A P_Te center in ZnTe (q = -1) was studied in DFT (PBEsol), where its P-Zn bond length (4 nearest Zn atoms) equals 2.32 angstrom and its P–Zn bond-stretching force constant (4 nearest Zn neighbours) equals 6.1 eV/Å².